Calculations on the reaction [C6H6N]* + MoO2Cl2 → Cl* + [C6H6N]MoO2Cl at a full inhibitor layer of aniline (bound by aniline + NH2* → C6H6N* + NH3; 3.8 per nm²) on amine-functionalized monoclinic HfO2(001) bearing 3.8 bridging NH2 and 3.8 bridging OH groups per square nanometer (1.06 nm² periodic slab, gas held at 10 Pa) with transition-state theory on r2SCAN+rVV10 (remark: not checked against measurements; an unconfirmed saddle; the slab has a lower form; with estimated vibrations) yield an E_a(from adsorbed state, 400 °C) in the Arrhenius rate law of 0.99 eV, a log10 of the frequency factor for reaction of the adsorbed molecule in s⁻¹ at 400 °C of 11.8, a log10 of the rate constant from the adsorbed state in s⁻¹ at 400 °C of 4.4, a log10 of the rate constant of the reverse reaction in s⁻¹ at 400 °C of 7.0 and a log10 of the reactive sticking probability at 400 °C of -8.6.
With transition-state theory on rev-vdW-DF2//r2SCAN+rVV10, we obtain for the reaction Ru(cymene)(chd) → Ru(cymene)* + chd* (Ru(cymene)(chd) = (1,3-cyclohexadiene)(p-cymene)ruthenium) at a full inhibitor layer of aniline (bound by aniline → C6H6N* + ½ H2; 4.5 per nm²), less one molecule per cell, on clean (100) surface of TiN (1.78 nm² periodic slab, gas held at 10 Pa) (remark: not checked against measurements; a structure isn't fully relaxed; from a constrained structure, not a true saddle; its electronic state is in doubt; the inhibitors move aside, over an unknown barrier; with estimated vibrations) a log10 of the rate constant from the adsorbed state in s⁻¹ at 250 °C of -42.6.